DFT results

An O atom (neighbours Ga at 1.86 Å (which has 3 O), Zn at 1.93 Å (4 O), In at 2.15 Å (5 O); 2.1 Å from the defect) at an O vacancy (charge 0; the missing O was bonded to 3 Ga; nearest metals Ga at 1.7 Å, Ga at 1.9 Å, Ga at 2.4 Å, Ga at 2.8 Å and Zn at 3.3 Å) in a-InGaZnO4 model prepared by cooling at 3 K/ps (broadening of 1 eV, energy axis shifted so the ZnO peak matches experiment) was studied in r²SCAN with half a core hole (remark: not checked against measurements; a learned potential made the glass), where its peak photoabsorption cross section in the single-peaked O K-edge spectrum equals 1.00 Mb. Within LAK with a full core hole on r²SCAN geometries, an O atom (neighbours Ga at 1.85 Å (which has 5 O), Zn at 1.97 Å (4 O), Zn at 2.02 Å (4 O), In at 2.25 Å (4 O); 2.87 Å from the defect) at an O vacancy (charge 0; the missing O was bonded to 2 In and 1 Ga; nearest metals In at 1.5 Å, In at 1.6 Å, Ga at 2.9 Å, Ga at 3.1 Å and In at 3.4 Å) in amorphous 3:1:2 indium-gallium-zinc oxide (broadening of 1 eV, energy axis shifted so the ZnO peak matches experiment) (remark: not checked against measurements; a learned potential made the glass; it may ionize in a larger cell; includes a lasting rearrangement of the glass) is found to have an O K-edge σ_abs at peak 1 of 3 of 0.92 Mb, a σ_peak (O K-edge, 2nd of 3 peaks) of 0.60 Mb and an O K-edge absorption cross section at the 3rd of 3 peaks of 0.60 Mb. An O atom (neighbours Ga at 1.87 Å (which has 5 O), Ga at 1.89 Å (4 O), In at 2.12 Å (5 O)) in amorphous In-Ga-Zn oxide (In:Ga:Zn = 2:1:1) (defect-free, quenched sample 2, 1 eV broadening, energy scale calibrated to ZnO's measured peak) was studied in r²SCAN with a full core hole (remark: not checked against measurements; a learned potential made the glass), where its peak photoabsorption cross section in the single-peaked O K-edge spectrum equals 1.38 Mb. An O atom (neighbours Ga at 1.81 Å (which has 4 O), In at 2.12 Å (5 O), In at 2.12 Å (6 O)) in amorphous indium gallium oxide with an atomic In:Ga ratio of 1:1 (quenched structure 2 without defects, reorganized into a lower-energy form, spectrum broadened by 1 eV, energy scale aligned using the measured ZnO peak) was studied in r²SCAN with a full core hole (remark: not checked against measurements; a learned potential made the glass), where its O K-edge σ_abs at peak 1 of 4 equals 0.93 Mb, its σ_peak (O K-edge, 2nd of 4 peaks) equals 0.91 Mb, its O K-edge absorption cross section at the 3rd of 4 peaks equals 0.42 Mb and its absolute height of the 4th of 4 oxygen K-edge XAS peaks equals 0.44 Mb.